Calculated properties

According to r2SCAN+rVV10, orthorhombic potassium manganese zirconium selenide KMnZrSe3 [No. 63] has a n(K 3p) per atom summed over filled states of 6.0, a K 3p-band center vs. EF (occupied states) of -14.98 eV, a n(Mn 3d) per atom summed over filled states of 5.5, a Mn 3d-band center vs. EF (occupied states) of -3.37 eV, a n(Zr 4d) per atom summed over filled states of 2.9 and a n(Se 4p) per atom summed over filled states of 4.8.

At the r2SCAN level, tetragonal Sc2Ti2Ge2C [No. 139] shows a n(Sc 3d) per atom summed over filled states of 1.8, a Sc 3d-band center vs. EF (occupied states) of -2.23 eV, a n(Ti 3d) per atom summed over filled states of 2.8, a Ti 3d-band center vs. EF (occupied states) of -2.62 eV, a n(Ge 4s) per atom summed over filled states of 1.4 and a Ge 4s-band center vs. EF (occupied states) of -8.95 eV.

At the r2SCAN level, monoclinic Mg-In-Sn compound Mg5In5Sn2 [No. 12] shows a n(In 5s) per atom summed over filled states of 1.4, an In 5s-band center vs. EF (occupied states) of -5.09 eV, a n(In 5p) per atom summed over filled states of 2.4, an In 5p-band center vs. EF (occupied states) of -3.34 eV, a n(Sn 5s) per atom summed over filled states of 1.7 and a Sn 5s-band center vs. EF (occupied states) of -7.00 eV.

At the r2SCAN level, hexagonal La-Pt-Zn compound LaPt2Zn3 [No. 191] shows a n(La 5d) per atom summed over filled states of 2.5, a La 5d-band center vs. EF (occupied states) of -2.68 eV, a n(La 4f) per atom summed over filled states of 0.2, a La 4f-band center vs. EF (occupied states) of -2.38 eV, a n(Pt 5d) per atom summed over filled states of 9.2 and a Pt 5d-band center vs. EF (occupied states) of -3.34 eV.